crystal & symmetry & method & calculated E$_{g}$ (direct) [eV] & measured \\
\hline
8H-SiC & P6$_{3}$mc, No. 186 & PBE0@PBE & 4.521 & SiC (3C, F-43m): smallest direct gap 6.0 eV (298 K) \\